At the HSE06 hybrid DFT level, Sr$_{3}$Au$_{2}$ (R$\bar{3}$) (r2SCAN lattice parameters and atomic positions) shows a ρ₀λ product along a (constant mean free path approximation) of 40.0 ×10⁻¹⁶ Ω m², a ρ₀λ product along c (constant mean free path approximation) of 25.5 ×10⁻¹⁶ Ω m² and a ratio λ/⟨σ⟩ of mean free path to direction-averaged conductivity (constant λ) of 33.6 ×10⁻¹⁶ Ω m².
According to r2SCAN meta-GGA, Zr3Pd4 (R-3) (r2SCAN structure) has a ρ₀λ product along a (constant mean free path approximation) of 26.7 ×10⁻¹⁶ Ω m², a ρ₀λ product along c (constant mean free path approximation) of 15.0 ×10⁻¹⁶ Ω m² and a ratio λ/⟨σ⟩ of mean free path to direction-averaged conductivity (constant λ) of 21.2 ×10⁻¹⁶ Ω m².